Computed values

compound; space group; system; method; result
SiGe; R3̄m, rhombohedral; biaxial ε_∥ = +0.5%, (0001) plane; DFT-PBEsol; out-of-plane strain normal to (0001) -0.211 %
wurtzite manganese monoxide; -; collinear AFM, moments changing sign from one (0001) plane to the next; LAK; magnetization M 0.00 μB per atom